| Compound | Symmetry | Case | Method | Remark | Result |
|---|---|---|---|---|---|
| orthorhombic TiGaSi | #63 | +1.6% [010] uniaxial strain | CHGNet 0.3.0 (machine-learned potential) | without LO-TO splitting | maximum zone-center phonon frequency (no LO-TO splitting) 365 1/cm |
| tetragonal CdSe | #136 | strained +2.4% in shear between [110] and [001] | r2SCAN | - | E_strain 0.620 meV per atom; shear stress component 0.272 GPa |
| triclinic ScBi2SbS6 | #1 | uniaxially strained by +2.4% along [001], zero transverse strain | r2SCAN | - | mean nearest-neighbour distance 2.554 angstrom; minimum first-shell distance around S 2.451 angstrom; maximum first-shell bond length around sulfur 3.378 angstrom |
| tetragonal LaAuGa6 | #123 | (100) biaxial strain, ε∥ = +2%, ε⊥ = 0 | PET-OMat-S (machine-learned potential) | - | E_strain 7.326 meV per atom; average in-plane stress (tensile positive) 2.726 GPa |
| ScInBiO2 | I4mm | +2.4% biaxial strain in the (001) plane | PBEsol | - | volume 18.5 A^3/atom |
| L10 VIr | - | strained +3.6% in shear between [110] and [001] | r2SCAN | - | computed VBM–CBM gap 0.00 eV |
| CuGePS | R3m | - | vdW-DF3-opt2 | - | E_form -0.27 eV per atom |
| monoclinic RbGeH3 | #11 | - | r2SCAN | - | E_form -0.19 eV per atom |
| monoclinic Y6C3Se2S | #12 | +1.5% equibiaxial strain in (001) | PBEsol | without LO-TO splitting | maximum zone-center phonon frequency (no LO-TO splitting) 439 1/cm |
| hexagonal HfCuIn | #194 | - | r2SCAN-L | doubtful: it includes the strain energy of another functional's geometry | E_form -0.13 eV per atom |
| orthorhombic PInO3 | #36 | - | r2SCAN | - | electron effective mass 0.49 mₑ |
| monoclinic CsRbKAt3 | #12 | - | PET-MAD-S 1.6 (machine-learned potential) | - | volume 56.8 A^3/atom |
| monoclinic ordered K0.4Li0.6I | #12 | - | LAK | doubtful: it includes the strain energy of another functional's geometry | E_form -1.62 eV per atom |
| monoclinic AuAsO4 | #15 | - | r2SCAN | - | density 6.058 g/cm3; mean nearest-neighbour distance 1.749 angstrom; cell parameter a 8.031 angstrom; b lattice parameter 5.878 angstrom; lattice parameter c 7.849 angstrom; cell angle beta (conventional cell) 96.33 deg |
| tetragonal BeZnGe2N4 | #82 | - | r2SCAN | - | lowest zone-centre optic mode frequency (negative when imaginary) 201.9 1/cm; mean electronic dielectric constant ε∞ 5.289; isotropically averaged refractive index n(λ → ∞) 2.300; ne − no 0.030 |
| tetragonal Na2SrSiO4 | #121 | - | PBEsol | - | lowest zone-centre optic mode frequency (negative when imaginary) 75.01 1/cm; mean electronic dielectric constant ε∞ 2.949; isotropically averaged refractive index n(λ → ∞) 1.717; ne − no 0.060 |
| tetragonal SnCd4Se5 | #82 | +2% equibiaxial strain in (001) | r2SCAN+rVV10+SOC | - | E_strain 1.966 meV per atom; average in-plane stress (tensile positive) 0.511 GPa |
| WTi3C4 | Pmm2 | - | HSE06 | - | computed VBM–CBM gap 0.00 eV |
| tetragonal Mg4CuGa | #97 | - | PBEsol | - | intrinsic resistivity at 300 K 9.0 μΩ-cm |
| monoclinic Fe5Ge | #12 | - | PBEsol | - | electronic density of states near the Fermi level (within about 0.4 eV) 0.851 states/eV per atom; DOS spin polarization near EF -8.18 %; highest zone-center phonon frequency of the computed cell 304.2 1/cm; max. atomic spin moment ms 2.413 μ_B |
| alpha-CdSO4 | #31 | at a pressure of 2 GPa | r2SCAN | - | compression modulus 87 GPa |
| cubic Ba2MgSeO6 | #225 | - | r2SCAN | without LO-TO splitting | maximum zone-center phonon frequency (no LO-TO splitting) 675 1/cm |
| tetragonal Ag3Au2Zn | #123 | - | BLYP | - | electronic density of states near the Fermi level (within about 0.2 eV) 0.308 states/eV per atom |
| trigonal Ba3PbTa2O9 | #164 | - | MACE-MPA-0 (machine-learned potential) | - | volume 16.5 A^3/atom |